Calculated properties

At the r2SCAN+rVV10 level, Th$_2$LaH$_6$ (P-3m1, no. 164) shows a formation energy of -0.65 eV per atom. At the DFT-r2SCAN level, W4Co3B2 (Cmmm) shows a formation energy of -0.05 eV per atom. According to DFT-r2SCAN, TlSbSe2 (P21/m) has a formation energy of -0.39 eV per atom. At the DFT-r2SCAN level, dimanganese trisulfide (R-3c, no. 167) shows a formation energy of -0.86 eV per atom. At the DFT-r2SCAN level, NiV$_3$B$_3$ (Cmcm, no. 63) shows a formation energy of -0.74 eV per atom. According to DFT-r2SCAN, OsScSr$_2$O$_6$ (I4/m, no. 87) has a formation energy of -2.78 eV per atom. According to r2SCAN+rVV10, W3Mo2Se6Cl6 (P31m) has a formation energy of -0.91 eV per atom. Measurements on Mg2CoH5 (P4/nmm) find a formation enthalpy of -215 kJ/mol. At the DFT-PBE level, tetragonal dimagnesium cobalt pentahydride shows a formation energy of -0.26 eV per atom. At the DFT-r2SCAN level, Al$_2$Pt$_3$Ti$_3$ (R-3m, no. 166) shows a formation energy of -0.89 eV per atom. According to DFT-r2SCAN, LiCaLuAu (F-43m) has a formation energy of -0.40 eV per atom. According to DFT-r2SCAN, Ti8Rh3B6 (Cmmm) has a formation energy of -0.90 eV per atom. In the lab, Li3N (P6/mmm) shows a formation enthalpy of -164.4 kJ/mol (298 K). At the DFT-HSE06 level, alpha-trilithium nitride shows a formation energy of -0.38 eV per atom.